## Ga1 Ti1 (P-1, no. 2), neutral H interstitial defect (Hᵢ), 32-atom cell
LDA results
D(E) averaged from about 0.4 eV below to about 0.4 eV above E_F: 0.733 states/eV per atom

## La1 Mg1 Pd4 Sc2 (R-3m, no. 166), Ti substituting for Sc (Ti_Sc), 1 in 8
HISS results
D(E) averaged from about 0.4 eV below to about 0.4 eV above E_F: 0.539 states/eV per atom